{"compound": "Pt adatom on W(100)", "method": "r2SCAN+rVV10", "remark": "the slab's magnetism may be an artefact", "nearest W neighbor distance in the transition-state geometry of the most favorable hop [Å]": 2.48, "height h at the TS of the most favorable hop, above the top atom of the clean surface [Å]": 1.97, "atoms-in-molecules (AIM) charge at the saddle point of the minimum-barrier hop [e]": -0.82, "size of the adatom's Hirshfeld spin moment at the activated state of the easiest hop [μB]": 0.00}